Simulation summary

With PBEsol, we obtain for HgLi2SiS3Se (Cm, no. 8) (remark: doubtful) a hole effective mass (harmonic mean over directions) of 1.391 m₀.
With PBEsol, we obtain for Pd5MnCo6Fe4 (P-1, no. 2) a density ρ of 9.848 g/cc, a mean nearest-neighbour distance of 2.538 Å, a cell parameter a of 5.185 Å, a unit cell dimension b of 5.185 Å, a c-axis length of 8.543 Å and an average nearest-neighbor distance at the 12-coordinate Mn site of 2.609 Å.
Calculations on Cu3Au-type Cu3Pt (uniaxially strained by -3% along [110]) with r²SCAN+SOC yield a computed bandgap energy of 0.00 eV. When unstrained Cu3Pt (ordered L1_2, Pm-3m) is measured, the band gap is 0 eV (metallic, no gap).
With PBEsol, we obtain for Mo2Ti3HfGe4 (Amm2, no. 38) (using the HfZr3Mo2Ge4 cell parameters) an electronic density of states near the Fermi level (within about 0.2 eV) of 0.444 states/eV per atom.